Calculated properties

Task: estimate the r2SCAN result for TiNiRhAu (Pmmm, no. 47).
Answer: titanium 3d occupation number per atom 2.8, normalized first moment of the occupied Ti 3d projected density of states about EF -3.12 eV, nickel 3d occupation number per atom 8.9, normalized first moment of the occupied Ni 3d projected density of states about EF -1.99 eV, rhodium 4d occupation number per atom 8.4 and normalized first moment of the occupied Rh 4d projected density of states about EF -3.21 eV

Task: estimate the r2SCAN result for CsSc₃(SeO₃)₂F₆ (P3̄m1, no. 164).
Answer: oxygen 2p occupation number per atom 4.9, normalized first moment of the occupied O 2p projected density of states about the VBM -2.16 eV, fluorine 2p occupation number per atom 5.6 and normalized first moment of the occupied F 2p projected density of states about the VBM -3.53 eV

Q: What does r2SCAN give for ZnWO4 (P2/c)?
A: The zinc 3d occupation number per atom is 9.9, the normalized first moment of the occupied Zn 3d projected density of states about the VBM is -4.03 eV, the tungsten 5d occupation number per atom is 3.0, the normalized first moment of the occupied W 5d projected density of states about the VBM is -4.22 eV, the oxygen 2p occupation number per atom is 4.9 and the normalized first moment of the occupied O 2p projected density of states about the VBM is -2.69 eV.

Task: estimate the r2SCAN result for Mg₂Ga₅Al₂ (P1̄, no. 2).
Answer: gallium 4s occupation number per atom 1.3, normalized first moment of the occupied Ga 4s projected density of states about EF -5.67 eV, gallium 4p occupation number per atom 2.2, normalized first moment of the occupied Ga 4p projected density of states about EF -3.51 eV, aluminum 3p occupation number per atom 2.1 and normalized first moment of the occupied Al 3p projected density of states about EF -4.09 eV

Task: estimate the r2SCAN result for Sr3Ni2Zn2As4 (P-3m1).
Answer: arsenic 4p occupation number per atom 4.6 and normalized first moment of the occupied As 4p projected density of states about EF -2.70 eV

Task: estimate the r2SCAN result for Rh₃Sb (Pm3̄m, no. 221).
Answer: rhodium 4d occupation number per atom 8.3, normalized first moment of the occupied Rh 4d projected density of states about EF -2.53 eV, antimony 5s occupation number per atom 1.6, normalized first moment of the occupied Sb 5s projected density of states about EF -10.05 eV, antimony 5p occupation number per atom 3.0 and normalized first moment of the occupied Sb 5p projected density of states about EF -5.03 eV

Q: What does r2SCAN give for Zr3CoIr2Ga2Al (Amm2)?
A: The zirconium 4d occupation number per atom is 3.0, the normalized first moment of the occupied Zr 4d projected density of states about EF is -2.68 eV, the cobalt 3d occupation number per atom is 7.9, the normalized first moment of the occupied Co 3d projected density of states about EF is -1.82 eV, the iridium 5d occupation number per atom is 7.9 and the normalized first moment of the occupied Ir 5d projected density of states about EF is -3.22 eV.

Task: estimate the r2SCAN result for Tb₂Mg (I4/mmm, no. 139).
Answer: terbium 5d occupation number per atom 2.3 and normalized first moment of the occupied Tb 5d projected density of states about EF -0.99 eV